According to binary-encounter-Bethe (BEB) theory on Hartree-Fock orbitals with an ωB97M-V threshold, gaseous Hf(MeCp)2 (name: bis(methylcyclopentadienyl)hafnium) (remark: not checked against measurements; Hartree-Fock's electronic state may differ from DFT's; a ground state's spin is unsure) has a total electron ionization cross section at 8 eV of 1.57 Å², a total electron ionization cross section at 10 eV of 3.30 Å², a total electron ionization cross section at 12 eV of 5.50 Å², a total electron ionization cross section at 15 eV of 8.55 Å², a total electron ionization cross section at 20 eV of 14.9 Å² and a total electron ionization cross section at 30 eV of 24.2 Å².

According to binary-encounter-Bethe (BEB) theory on Hartree-Fock orbitals with an ωB97M-V threshold, gaseous Al(iPr)Cl (name: chloro(isopropyl)aluminium) (remark: not checked against measurements) has a total electron ionization cross section at 8 eV of 0.117 Å², a total electron ionization cross section at 10 eV of 0.511 Å², a total electron ionization cross section at 12 eV of 0.998 Å², a total electron ionization cross section at 15 eV of 2.54 Å², a total electron ionization cross section at 20 eV of 5.98 Å² and a total electron ionization cross section at 30 eV of 10.6 Å².

At the binary-encounter-Bethe (BEB) theory on Hartree-Fock orbitals with an ωB97M-V threshold level, gaseous ZrCl (name: zirconium monochloride) (remark: not checked against measurements; Hartree-Fock's electronic state may differ from DFT's; a ground state's spin is unsure) shows a total electron ionization cross section at 8 eV of 0.452 Å², a total electron ionization cross section at 10 eV of 1.38 Å², a total electron ionization cross section at 12 eV of 2.21 Å², a total electron ionization cross section at 15 eV of 3.94 Å², a total electron ionization cross section at 20 eV of 6.10 Å² and a total electron ionization cross section at 30 eV of 8.24 Å².

At the binary-encounter-Bethe (BEB) theory on Hartree-Fock orbitals with an ωB97M-V threshold level, gaseous Ru(Me-amd)(CO)2 (name: dicarbonyl(N,N'-dimethylacetamidinato)ruthenium) (remark: not checked against measurements; Hartree-Fock's electronic state may differ from DFT's) shows a total electron ionization cross section at 8 eV of 0.143 Å², a total electron ionization cross section at 10 eV of 0.580 Å², a total electron ionization cross section at 12 eV of 1.44 Å², a total electron ionization cross section at 15 eV of 3.29 Å², a total electron ionization cross section at 20 eV of 7.68 Å² and a total electron ionization cross section at 30 eV of 15.2 Å².

At the binary-encounter-Bethe (BEB) theory on Hartree-Fock orbitals with an ωB97M-V threshold level, gaseous ScCp3 (name: tris(cyclopentadienyl)scandium) (remark: not checked against measurements; Hartree-Fock's electronic state may differ from DFT's) shows a total electron ionization cross section at 8 eV of 0.318 Å², a total electron ionization cross section at 10 eV of 1.79 Å², a total electron ionization cross section at 12 eV of 4.09 Å², a total electron ionization cross section at 15 eV of 7.40 Å², a total electron ionization cross section at 20 eV of 14.6 Å² and a total electron ionization cross section at 30 eV of 25.5 Å².

At the binary-encounter-Bethe (BEB) theory on Hartree-Fock orbitals with an ωB97M-V threshold level, gaseous Ni(allyl)2 (name: bis(allyl)nickel) (remark: not checked against measurements; Hartree-Fock's electronic state may differ from DFT's) shows a total electron ionization cross section at 8 eV of 0.196 Å², a total electron ionization cross section at 10 eV of 0.885 Å², a total electron ionization cross section at 12 eV of 1.66 Å², a total electron ionization cross section at 15 eV of 3.15 Å², a total electron ionization cross section at 20 eV of 6.39 Å² and a total electron ionization cross section at 30 eV of 11.4 Å².

At the binary-encounter-Bethe (BEB) theory on Hartree-Fock orbitals with an ωB97M-V threshold level, gaseous PtMe2(cod) (name: (1,5-cyclooctadiene)dimethylplatinum) (remark: not checked against measurements; Hartree-Fock's electronic state may differ from DFT's) shows a total electron ionization cross section at 8 eV of 0.0363 Å², a total electron ionization cross section at 10 eV of 0.561 Å², a total electron ionization cross section at 12 eV of 1.71 Å², a total electron ionization cross section at 15 eV of 4.67 Å², a total electron ionization cross section at 20 eV of 11.2 Å² and a total electron ionization cross section at 30 eV of 21.0 Å².

At the binary-encounter-Bethe (BEB) theory on Hartree-Fock orbitals with an ωB97M-V threshold level, gaseous GaCpMe (name: (cyclopentadienyl)(methyl)gallium) (remark: not checked against measurements) shows a total electron ionization cross section at 8 eV of 0.189 Å², a total electron ionization cross section at 10 eV of 1.00 Å², a total electron ionization cross section at 12 eV of 2.11 Å², a total electron ionization cross section at 15 eV of 3.75 Å², a total electron ionization cross section at 20 eV of 7.33 Å² and a total electron ionization cross section at 30 eV of 12.4 Å².

According to binary-encounter-Bethe (BEB) theory on Hartree-Fock orbitals with an ωB97M-V threshold, gaseous Rh(NH2)2 (name: diamidorhodium) (remark: not checked against measurements; its ionization threshold is unsure; Hartree-Fock's electronic state may differ from DFT's) has a total electron ionization cross section at 8 eV of 0.00223 Å², a total electron ionization cross section at 10 eV of 0.202 Å², a total electron ionization cross section at 12 eV of 0.679 Å², a total electron ionization cross section at 15 eV of 1.96 Å², a total electron ionization cross section at 20 eV of 4.15 Å² and a total electron ionization cross section at 30 eV of 7.26 Å².

According to binary-encounter-Bethe (BEB) theory on Hartree-Fock orbitals with an ωB97M-V threshold, gaseous InMe(NMe3) (name: methyl(trimethylamine)indium) (remark: not checked against measurements) has a total electron ionization cross section at 8 eV of 0.590 Å², a total electron ionization cross section at 10 eV of 1.45 Å², a total electron ionization cross section at 12 eV of 2.33 Å², a total electron ionization cross section at 15 eV of 3.93 Å², a total electron ionization cross section at 20 eV of 7.55 Å² and a total electron ionization cross section at 30 eV of 12.8 Å².

At the binary-encounter-Bethe (BEB) theory on Hartree-Fock orbitals with an ωB97M-V threshold level, gaseous W(CO)(N2) (name: carbonyl(dinitrogen)tungsten) (remark: not checked against measurements; Hartree-Fock's electronic state may differ from DFT's; a ground state's spin is unsure) shows a total electron ionization cross section at 8 eV of 0.229 Å², a total electron ionization cross section at 10 eV of 0.826 Å², a total electron ionization cross section at 12 eV of 1.82 Å², a total electron ionization cross section at 15 eV of 3.09 Å², a total electron ionization cross section at 20 eV of 5.11 Å² and a total electron ionization cross section at 30 eV of 8.25 Å².

At the binary-encounter-Bethe (BEB) theory on Hartree-Fock orbitals with an ωB97M-V threshold level, gaseous Fe(C2Me2)(CO)3 (name: (2-butyne)tricarbonyliron) (remark: not checked against measurements; its ionization threshold is unsure; Hartree-Fock's electronic state may differ from DFT's) shows a total electron ionization cross section at 8 eV of 0.00328 Å², a total electron ionization cross section at 10 eV of 0.333 Å², a total electron ionization cross section at 12 eV of 1.06 Å², a total electron ionization cross section at 15 eV of 2.20 Å², a total electron ionization cross section at 20 eV of 5.40 Å² and a total electron ionization cross section at 30 eV of 11.6 Å².

According to binary-encounter-Bethe (BEB) theory on Hartree-Fock orbitals with an ωB97M-V threshold, gaseous ZrH2Cl (name: chlorodihydridozirconium) (remark: not checked against measurements; Hartree-Fock's electronic state may differ from DFT's; a structure keeps a stray imaginary mode) has a total electron ionization cross section at 8 eV of 0.0123 Å², a total electron ionization cross section at 10 eV of 0.262 Å², a total electron ionization cross section at 12 eV of 0.591 Å², a total electron ionization cross section at 15 eV of 2.02 Å², a total electron ionization cross section at 20 eV of 4.39 Å² and a total electron ionization cross section at 30 eV of 7.00 Å².

At the binary-encounter-Bethe (BEB) theory on Hartree-Fock orbitals with an ωB97M-V threshold level, gaseous Ir(hfac)(C2H4)2 (name: bis(ethylene)(hexafluoroacetylacetonato)iridium) (remark: not checked against measurements; Hartree-Fock's electronic state may differ from DFT's) shows a total electron ionization cross section at 8 eV of 0.0199 Å², a total electron ionization cross section at 10 eV of 0.346 Å², a total electron ionization cross section at 12 eV of 1.25 Å², a total electron ionization cross section at 15 eV of 3.36 Å², a total electron ionization cross section at 20 eV of 7.88 Å² and a total electron ionization cross section at 30 eV of 17.1 Å².

According to binary-encounter-Bethe (BEB) theory on Hartree-Fock orbitals with an ωB97M-V threshold, gaseous GeMe3 (name: trimethylgermanium) (remark: not checked against measurements) has a total electron ionization cross section at 8 eV of 0.155 Å², a total electron ionization cross section at 10 eV of 0.560 Å², a total electron ionization cross section at 12 eV of 1.09 Å², a total electron ionization cross section at 15 eV of 2.20 Å², a total electron ionization cross section at 20 eV of 5.22 Å² and a total electron ionization cross section at 30 eV of 9.28 Å².

According to binary-encounter-Bethe (BEB) theory on Hartree-Fock orbitals with an ωB97M-V threshold, gaseous Sb(NH2) (name: amidoantimony) (remark: not checked against measurements; a ground state's spin is unsure) has a total electron ionization cross section at 8 eV of 0.0851 Å², a total electron ionization cross section at 10 eV of 0.676 Å², a total electron ionization cross section at 12 eV of 1.41 Å², a total electron ionization cross section at 15 eV of 2.64 Å², a total electron ionization cross section at 20 eV of 4.28 Å² and a total electron ionization cross section at 30 eV of 6.30 Å².

According to binary-encounter-Bethe (BEB) theory on Hartree-Fock orbitals with an ωB97M-V threshold, gaseous Cu(PH3) (name: (phosphine)copper) (remark: not checked against measurements; Hartree-Fock's electronic state may differ from DFT's) has a total electron ionization cross section at 8 eV of 1.03 Å², a total electron ionization cross section at 10 eV of 1.75 Å², a total electron ionization cross section at 12 eV of 2.29 Å², a total electron ionization cross section at 15 eV of 3.04 Å², a total electron ionization cross section at 20 eV of 4.49 Å² and a total electron ionization cross section at 30 eV of 6.35 Å².

At the binary-encounter-Bethe (BEB) theory on Hartree-Fock orbitals with an ωB97M-V threshold level, gaseous AlH(SMe) (name: hydrido(methanethiolato)aluminium) (remark: not checked against measurements) shows a total electron ionization cross section at 8 eV of 0.0918 Å², a total electron ionization cross section at 10 eV of 0.581 Å², a total electron ionization cross section at 12 eV of 1.47 Å², a total electron ionization cross section at 15 eV of 3.05 Å², a total electron ionization cross section at 20 eV of 5.64 Å² and a total electron ionization cross section at 30 eV of 8.73 Å².

At the binary-encounter-Bethe (BEB) theory on Hartree-Fock orbitals with an ωB97M-V threshold level, gaseous Zn(SiH3) (name: (silyl)zinc) (remark: not checked against measurements) shows a total electron ionization cross section at 8 eV of 0.238 Å², a total electron ionization cross section at 10 eV of 0.735 Å², a total electron ionization cross section at 12 eV of 1.39 Å², a total electron ionization cross section at 15 eV of 2.74 Å², a total electron ionization cross section at 20 eV of 4.63 Å² and a total electron ionization cross section at 30 eV of 6.92 Å².

At the binary-encounter-Bethe (BEB) theory on Hartree-Fock orbitals with an ωB97M-V threshold level, gaseous MoEt (name: ethylmolybdenum) (remark: not checked against measurements; Hartree-Fock's electronic state may differ from DFT's) shows a total electron ionization cross section at 8 eV of 0.248 Å², a total electron ionization cross section at 10 eV of 0.811 Å², a total electron ionization cross section at 12 eV of 1.88 Å², a total electron ionization cross section at 15 eV of 3.52 Å², a total electron ionization cross section at 20 eV of 6.24 Å² and a total electron ionization cross section at 30 eV of 9.55 Å².

At the binary-encounter-Bethe (BEB) theory on Hartree-Fock orbitals with an ωB97M-V threshold level, gaseous Sn(iPr)(NMe2)3 (name: tris(dimethylamido)(isopropyl)tin) (remark: not checked against measurements) shows a total electron ionization cross section at 8 eV of 0.231 Å², a total electron ionization cross section at 10 eV of 1.17 Å², a total electron ionization cross section at 12 eV of 2.40 Å², a total electron ionization cross section at 15 eV of 5.18 Å², a total electron ionization cross section at 20 eV of 12.6 Å² and a total electron ionization cross section at 30 eV of 23.9 Å².

According to binary-encounter-Bethe (BEB) theory on Hartree-Fock orbitals with an ωB97M-V threshold, gaseous InCl2(NMe3) (name: dichloro(trimethylamine)indium) (remark: not checked against measurements) has a total electron ionization cross section at 8 eV of 0.0386 Å², a total electron ionization cross section at 10 eV of 0.350 Å², a total electron ionization cross section at 12 eV of 0.797 Å², a total electron ionization cross section at 15 eV of 2.92 Å², a total electron ionization cross section at 20 eV of 7.20 Å² and a total electron ionization cross section at 30 eV of 13.4 Å².

At the binary-encounter-Bethe (BEB) theory on Hartree-Fock orbitals with an ωB97M-V threshold level, gaseous Zn(nPr) (name: propylzinc) (remark: not checked against measurements) shows a total electron ionization cross section at 8 eV of 0.225 Å², a total electron ionization cross section at 10 eV of 0.710 Å², a total electron ionization cross section at 12 eV of 1.29 Å², a total electron ionization cross section at 15 eV of 2.49 Å², a total electron ionization cross section at 20 eV of 4.90 Å² and a total electron ionization cross section at 30 eV of 8.31 Å².

At the binary-encounter-Bethe (BEB) theory on Hartree-Fock orbitals with an ωB97M-V threshold level, gaseous Mo(OH) (name: hydroxomolybdenum) (remark: not checked against measurements; Hartree-Fock's electronic state may differ from DFT's) shows a total electron ionization cross section at 8 eV of 0.0980 Å², a total electron ionization cross section at 10 eV of 0.508 Å², a total electron ionization cross section at 12 eV of 1.14 Å², a total electron ionization cross section at 15 eV of 2.24 Å², a total electron ionization cross section at 20 eV of 3.86 Å² and a total electron ionization cross section at 30 eV of 5.79 Å².

According to binary-encounter-Bethe (BEB) theory on Hartree-Fock orbitals with an ωB97M-V threshold, gaseous Lu(OH) (name: hydroxolutetium) (remark: not checked against measurements; Hartree-Fock's electronic state may differ from DFT's) has a total electron ionization cross section at 8 eV of 0.612 Å², a total electron ionization cross section at 10 eV of 1.57 Å², a total electron ionization cross section at 12 eV of 2.32 Å², a total electron ionization cross section at 15 eV of 3.28 Å², a total electron ionization cross section at 20 eV of 4.53 Å² and a total electron ionization cross section at 30 eV of 5.87 Å².

At the binary-encounter-Bethe (BEB) theory on Hartree-Fock orbitals with an ωB97M-V threshold level, gaseous HfMe(NMe2) (name: (dimethylamido)(methyl)hafnium) (remark: not checked against measurements; Hartree-Fock's electronic state may differ from DFT's; the spin-orbit correction may lower a closed shell slightly too much) shows a total electron ionization cross section at 8 eV of 0.933 Å², a total electron ionization cross section at 10 eV of 2.00 Å², a total electron ionization cross section at 12 eV of 3.20 Å², a total electron ionization cross section at 15 eV of 4.98 Å², a total electron ionization cross section at 20 eV of 8.40 Å² and a total electron ionization cross section at 30 eV of 12.9 Å².

At the binary-encounter-Bethe (BEB) theory on Hartree-Fock orbitals with an ωB97M-V threshold level, gaseous SnH2(NMe2) (name: (dimethylamido)dihydridotin) (remark: not checked against measurements; its ionization threshold is unsure) shows a total electron ionization cross section at 8 eV of 0.111 Å², a total electron ionization cross section at 10 eV of 0.558 Å², a total electron ionization cross section at 12 eV of 1.15 Å², a total electron ionization cross section at 15 eV of 2.57 Å², a total electron ionization cross section at 20 eV of 5.39 Å² and a total electron ionization cross section at 30 eV of 9.35 Å².

According to binary-encounter-Bethe (BEB) theory on Hartree-Fock orbitals with an ωB97M-V threshold, gaseous MoS (name: molybdenum monosulfide) (remark: not checked against measurements; its ionization threshold is unsure; Hartree-Fock's electronic state may differ from DFT's) has a total electron ionization cross section at 8 eV of 0.0906 Å², a total electron ionization cross section at 10 eV of 0.692 Å², a total electron ionization cross section at 12 eV of 1.67 Å², a total electron ionization cross section at 15 eV of 3.53 Å², a total electron ionization cross section at 20 eV of 5.81 Å² and a total electron ionization cross section at 30 eV of 8.27 Å².

According to binary-encounter-Bethe (BEB) theory on Hartree-Fock orbitals with an ωB97M-V threshold, gaseous Ru(EtCp)(CO) (name: carbonyl(ethylcyclopentadienyl)ruthenium) (remark: not checked against measurements; Hartree-Fock's electronic state may differ from DFT's) has a total electron ionization cross section at 8 eV of 0.258 Å², a total electron ionization cross section at 10 eV of 0.812 Å², a total electron ionization cross section at 12 eV of 1.98 Å², a total electron ionization cross section at 15 eV of 4.10 Å², a total electron ionization cross section at 20 eV of 8.77 Å² and a total electron ionization cross section at 30 eV of 16.1 Å².

According to binary-encounter-Bethe (BEB) theory on Hartree-Fock orbitals with an ωB97M-V threshold, gaseous W(CO)4(NH3) (name: amminetetracarbonyltungsten) (remark: not checked against measurements; Hartree-Fock's electronic state may differ from DFT's) has a total electron ionization cross section at 8 eV of 0.187 Å², a total electron ionization cross section at 10 eV of 1.45 Å², a total electron ionization cross section at 12 eV of 2.62 Å², a total electron ionization cross section at 15 eV of 4.01 Å², a total electron ionization cross section at 20 eV of 7.00 Å² and a total electron ionization cross section at 30 eV of 12.7 Å².

At the binary-encounter-Bethe (BEB) theory on Hartree-Fock orbitals with an ωB97M-V threshold level, gaseous Ru(dmbd) (name: (2,3-dimethylbutadiene)ruthenium) (remark: not checked against measurements; Hartree-Fock's electronic state may differ from DFT's) shows a total electron ionization cross section at 8 eV of 1.04 Å², a total electron ionization cross section at 10 eV of 2.38 Å², a total electron ionization cross section at 12 eV of 4.09 Å², a total electron ionization cross section at 15 eV of 6.74 Å², a total electron ionization cross section at 20 eV of 11.7 Å² and a total electron ionization cross section at 30 eV of 18.3 Å².

According to binary-encounter-Bethe (BEB) theory on Hartree-Fock orbitals with an ωB97M-V threshold, gaseous WI3 (name: tungsten triiodide) (remark: not checked against measurements; Hartree-Fock's electronic state may differ from DFT's) has a total electron ionization cross section at 8 eV of 0.0285 Å², a total electron ionization cross section at 10 eV of 0.567 Å², a total electron ionization cross section at 12 eV of 2.05 Å², a total electron ionization cross section at 15 eV of 5.94 Å², a total electron ionization cross section at 20 eV of 11.2 Å² and a total electron ionization cross section at 30 eV of 16.8 Å².